Simulation summary

When Pt2Bi [C2/m] is calculated with DFT (r2SCAN), the interband ε2 (3 eV) is 11 and the interband ε2 (5 eV) is 7.5.
We ran DFT (r2SCAN) on Sc2CuAl8 [P4/mmm, tetragonal] and found that its interband ε2 (3 eV) is 22 and its interband ε2 (5 eV) is 8.8.
We ran DFT (r2SCAN) on Ag5Ga4 [I4/mmm, tetragonal] and found that its interband ε2 (3 eV) is 5.8 and its interband ε2 (5 eV) is 2.9.
We ran DFT (r2SCAN) on CaYIrAg [P4mm, tetragonal] and found that its interband ε2 (3 eV) is 6.7 and its interband ε2 (5 eV) is 7.6.
We ran DFT (r2SCAN) on Ta3CoB7 [Cmcm, orthorhombic] and found that its interband ε2 (0.5 eV) is 82, its interband ε2 (0.75 eV) is 61, its interband ε2 (1 eV) is 44, its interband ε2 (1.25 eV) is 39, its interband ε2 (1.5 eV) is 34 and its interband ε2 (2 eV) is 27.
We ran DFT (r2SCAN) on Sc4PdZn2In [R-3m] and found that its interband ε2 (0.5 eV) is 67, its interband ε2 (0.75 eV) is 20, its interband ε2 (1 eV) is 14, its interband ε2 (1.25 eV) is 16, its interband ε2 (1.5 eV) is 16 and its interband ε2 (2 eV) is 14.
When La4NS3 [Cmmm, orthorhombic] is calculated with DFT (r2SCAN), the interband ε2 (0.5 eV) is 69, the interband ε2 (0.75 eV) is 38, the interband ε2 (1 eV) is 14, the interband ε2 (1.25 eV) is 6.8, the interband ε2 (1.5 eV) is 3.9 and the interband ε2 (2 eV) is 1.5.
When Y2Mg3Au9 [C222, orthorhombic] is calculated with DFT (r2SCAN), the interband ε2 (0.5 eV) is 77, the interband ε2 (0.75 eV) is 48, the interband ε2 (1 eV) is 30, the interband ε2 (1.25 eV) is 32, the interband ε2 (1.5 eV) is 22 and the interband ε2 (2 eV) is 18.
When Zn2Ga3Al6 [R-3m, rhombohedral] is calculated with DFT (r2SCAN), the interband ε2 (3 eV) is 6.3 and the interband ε2 (5 eV) is 1.2.
We ran DFT (r2SCAN) on HfNb5 [Cmmm, orthorhombic] and found that its interband ε2 (3 eV) is 17 and its interband ε2 (5 eV) is 16.
When Au5Zn [Cmmm, orthorhombic] is calculated with DFT (r2SCAN), the interband ε2 (0.5 eV) is 94, the interband ε2 (0.75 eV) is 40, the interband ε2 (1 eV) is 19, the interband ε2 (1.25 eV) is 10, the interband ε2 (1.5 eV) is 7.6 and the interband ε2 (2 eV) is 4.7.
We ran DFT (r2SCAN) on BaSr2Au4 [I-42d, tetragonal] and found that its interband ε2 (3 eV) is 9.6 and its interband ε2 (5 eV) is 5.3.
When Ag3Au2Sn [Fddd, orthorhombic] is calculated with DFT (r2SCAN), the interband ε2 (3 eV) is 6.7 and the interband ε2 (5 eV) is 4.4.
When MgZrPd2Al2 [P-3m1] is calculated with DFT (r2SCAN), the interband ε2 (0.5 eV) is 75, the interband ε2 (0.75 eV) is 29, the interband ε2 (1 eV) is 16, the interband ε2 (1.25 eV) is 16, the interband ε2 (1.5 eV) is 17 and the interband ε2 (2 eV) is 14.
When Hf2ZrNi4Ge4 [Immm] is calculated with DFT (r2SCAN), the interband ε2 (0.5 eV) is 46, the interband ε2 (0.75 eV) is 32, the interband ε2 (1 eV) is 29, the interband ε2 (1.25 eV) is 29, the interband ε2 (1.5 eV) is 25 and the interband ε2 (2 eV) is 20.
When SrPdCu2Si [Imm2, orthorhombic] is calculated with DFT (r2SCAN), the interband ε2 (3 eV) is 7.6 and the interband ε2 (5 eV) is 5.8.
When Ca8Au2N3 [C2/m, monoclinic] is calculated with DFT (r2SCAN), the interband ε2 (3 eV) is 6.9 and the interband ε2 (5 eV) is 3.3.
We ran DFT (r2SCAN) on Ba2Zn2In [C2/m] and found that its interband ε2 (0.5 eV) is 51, its interband ε2 (0.75 eV) is 35, its interband ε2 (1 eV) is 27, its interband ε2 (1.25 eV) is 23, its interband ε2 (1.5 eV) is 20 and its interband ε2 (2 eV) is 17.
When Ti2Ta3Rh [C2/m] is calculated with DFT (r2SCAN), the interband ε2 (3 eV) is 16 and the interband ε2 (5 eV) is 12.
We ran DFT (r2SCAN) on ScFe3Si2 [P6/mmm] and found that its interband ε2 (3 eV) is 13 and its interband ε2 (5 eV) is 7.3.
When WMoC2 [Pmm2, orthorhombic] is calculated with DFT (r2SCAN), the interband ε2 (0.5 eV) is 3.8, the interband ε2 (0.75 eV) is 4.1, the interband ε2 (1 eV) is 7.1, the interband ε2 (1.25 eV) is 9.6, the interband ε2 (1.5 eV) is 11 and the interband ε2 (2 eV) is 13.
When ScAgBi2 [P4/nmm, tetragonal] is calculated with r2SCAN+rVV10, the interband ε2 (0.5 eV) is 65, the interband ε2 (0.75 eV) is 27, the interband ε2 (1 eV) is 32, the interband ε2 (1.25 eV) is 35, the interband ε2 (1.5 eV) is 31 and the interband ε2 (2 eV) is 23.
When Sr3Pt4As4 [Immm, orthorhombic] is calculated with DFT (r2SCAN), the interband ε2 (0.5 eV) is 40, the interband ε2 (0.75 eV) is 28, the interband ε2 (1 eV) is 21, the interband ε2 (1.25 eV) is 24, the interband ε2 (1.5 eV) is 21 and the interband ε2 (2 eV) is 12.
We ran DFT (r2SCAN) on MgNiPt2 [P4/mmm, tetragonal] and found that its interband ε2 (0.5 eV) is 91, its interband ε2 (0.75 eV) is 86, its interband ε2 (1 eV) is 57, its interband ε2 (1.25 eV) is 50, its interband ε2 (1.5 eV) is 36 and its interband ε2 (2 eV) is 20.
We ran DFT (r2SCAN) on SrCa3Au4 [P4/mmm] and found that its interband ε2 (3 eV) is 7.3 and its interband ε2 (5 eV) is 5.6.
When AgSn5 [Cmmm, orthorhombic] is calculated with DFT (r2SCAN), the interband ε2 (0.5 eV) is 121, the interband ε2 (0.75 eV) is 105, the interband ε2 (1 eV) is 73, the interband ε2 (1.25 eV) is 44, the interband ε2 (1.5 eV) is 30 and the interband ε2 (2 eV) is 23.
When Au4SnP10 [R3m, rhombohedral] is calculated with DFT (r2SCAN), the interband ε2 (3 eV) is 17 and the interband ε2 (5 eV) is 12.
We ran DFT (r2SCAN) on CuHfSnS4 [Imma, orthorhombic] and found that its interband ε2 (0.5 eV) is 3.8, its interband ε2 (0.75 eV) is 0.96, its interband ε2 (1 eV) is 0.86, its interband ε2 (1.25 eV) is 2.6, its interband ε2 (1.5 eV) is 5.6 and its interband ε2 (2 eV) is 9.1.
When Hf3Ni8Cu [R3m] is calculated with DFT (r2SCAN), the interband ε2 (3 eV) is 14 and the interband ε2 (5 eV) is 8.2.
When Ba2MgCu3Sn4 [P-4m2, tetragonal] is calculated with DFT (r2SCAN), the interband ε2 (0.5 eV) is 52, the interband ε2 (0.75 eV) is 28, the interband ε2 (1 eV) is 20, the interband ε2 (1.25 eV) is 15, the interband ε2 (1.5 eV) is 14 and the interband ε2 (2 eV) is 9.0.
We ran DFT (r2SCAN) on PdPtAgZn [P4mm] and found that its interband ε2 (0.5 eV) is 16, its interband ε2 (0.75 eV) is 12, its interband ε2 (1 eV) is 13, its interband ε2 (1.25 eV) is 12, its interband ε2 (1.5 eV) is 15 and its interband ε2 (2 eV) is 15.
When Rh4IrPt3 [C2/m] is calculated with DFT (r2SCAN), the interband ε2 (3 eV) is 14 and the interband ε2 (5 eV) is 4.0.